Computed values

With LAK, we obtain for Ga3AlP3N in Pmm2 (remark: doubtful: it includes the strain energy of another functional's geometry) an alloy formation enthalpy from the Pmm2 parent compounds Ga3AlN4 and Ga3AlP4 of 132.8 meV/atom. Calculations on ordered Ga1.5Al0.5PN in Pmm2, no. 25 with optB88-vdW (remark: doubtful: it includes the strain energy of another functional's geometry) yield an alloy formation enthalpy from the Pmm2 parent compounds Ga3AlN4 and Ga3AlP4 of 241.6 meV/atom.